Calculated properties

With Hartree-Fock, we obtain for an Ir-on-Pt substitution (Ir_Pt) in Pt₂CuCa₇O₁₂ in C2 (1 in every 4 substituted) a total magnetization of the cell of 3 μ_B and a largest local spin magnetic moment μ_spin of 0.928 μ_B.
Calculations on Cd substituting for Ta in NiTa2O6 in P42/mnm (1 in 8) with DFT-PBEsol yield a total magnetization of the cell of 5 μ_B and a largest local spin magnetic moment μ_spin of 1.285 μ_B.
Calculations on a C-on-N substitution (C_N) (6-fold site) in magnesium boronitride (Mg₃BN₃) in P4/mmm (1 in every 24 substituted) with HLE17 yield a total magnetization of the cell of 0.999 μ_B and a largest local spin magnetic moment μ_spin of 0.349 μ_B.
With HSEsol, we obtain for a neutral Ni vacancy (next to 6 Ag and 6 Ni) in Ni7Ag2 in P-31m (27-atom cell) (remark: doubtful) a total magnetization of the cell of 17.26 μ_B.
Calculations on a neutral C-on-N antisite (site 2 of 2) in a sheet of ZnB2C8N8 (19-atom cell) with GAM yield a total magnetization of the cell of 1 μ_B and a largest local spin magnetic moment μ_spin of 0.272 μ_B.
Calculations on a neutral Rb vacancy (V_Rb) in PbRb₂Te₂ in Ibam (periodic cell with 30 atoms) with SCAN+rVV10 yield a total magnetization of the cell of 1 μ_B and a largest local spin magnetic moment μ_spin of 0.102 μ_B.
Calculations on a Ni-on-Cr substitution (Ni_Cr) in magnesium chromite (MgCr₂O₄) in I4₁/amd (1 in every 8 substituted) with optB88-vdW (remark: doubtful: the moment doesn't fit the electron count, so bands are partly filled on this k-mesh) yield a total magnetization of the cell of 1.472 μ_B and a largest local spin magnetic moment μ_spin of 2.585 μ_B.
With DFT-r2SCAN, we obtain for a Pd-on-Zn substitution (Pd_Zn) in zincblende zinc telluride (1 in every 16 substituted) (remark: doubtful: the moment doesn't fit the electron count, so bands are partly filled on this k-mesh) a total magnetization of the cell of 0.889 μ_B and a largest local spin magnetic moment μ_spin of 0.329 μ_B.
Calculations on a vanadium-on-U substitution in potassium monouranate (K₂UO₄) in I4/mmm (20% V doping) with DFT-PBEsol yield a total magnetization of the cell of 1 μ_B and a largest local spin magnetic moment μ_spin of 0.097 μ_B.
Calculations on a neutral native Ac interstitial (Acᵢ) in CuAcTeO₆ in P312 (periodic cell with 27 atoms) with PBEsol+U yield a total magnetization of the cell of 3 μ_B and a largest local spin magnetic moment μ_spin of 0.681 μ_B.
Calculations on an As-on-Se substitution (As_Se) (site 4 of 5) in Zr₂Hf₂S₃Se₅ in P1 (1 in every 10 substituted) with rVV10 (remark: doubtful) yield a total magnetization of the cell of 0.162 μ_B and a largest local spin magnetic moment μ_spin of 0.037 μ_B.
Calculations on an As-on-Se substitution (As_Se) in Zn₃CdS₃Se in Pmm2 (1 in every 4 substituted) with DFT-HSE06 (remark: doubtful) yield a total magnetization of the cell of 0.000 μ_B and a largest local spin magnetic moment μ_spin of 0.000 μ_B.